compound; symmetry; system; functional; calculated lowest direct bandgap [eV]
Li4RaSb2; R-3m, no. 166; -; HSE06 hybrid DFT; 1.526
AlRhF6; R-3, no. 148; +3% uniaxial strain along [1-100]; DFT-LDA; 1.617
GeB2Se4; I422, no. 97; -; r2SCAN meta-GGA; 1.561
B3N2P; Imm2, no. 44; +3.6% biaxial strain in the (100) plane, other dimensions held; GW (G0W0 from HSE06); 1.762
rhombohedral perovskite KNbO3; -; +2.4% biaxial strain in the (11-20) plane, other dimensions held; DD-PBE0; 5.190
Mg2HgZn2Se5; R3m, no. 160; +2% uniaxial strain along [11-20]; DFT-LDA; 0.335
Ca2MgO3; Immm, no. 71; -; HSE06 hybrid DFT; 5.919
KGaGeSeS3; P1, no. 1; -; DFT (PBEsol); 2.368
Li3PSSe3; Cm, no. 8; -; MVS; 2.753
Sc2AlN3; P-3m1; +2.4% biaxial strain in the (0001) plane; sX-LDA; 2.827
Cs4TlCl5; I4, no. 79; +2.4% uniaxial strain along [100]; N12-SX; 5.295
Ga4N3P; Cm, no. 8; on the lattice of Al4N3P; HSE06 hybrid DFT; 0.815